{"formula": "zincblende indium phosphide", "case": "(Se(P)–Be(In)) defect complex, charge 0, atom: In with 3 P at 2.54 to 2.55 Å and 1 Se at 2.71 Å, 2.7 Å from the defect", "xc": "DFT (r2SCAN)", "ground-state Bader charge of In [e]": 0.85, "change in In Bader charge relative to the perfect crystal [e]": 0.03}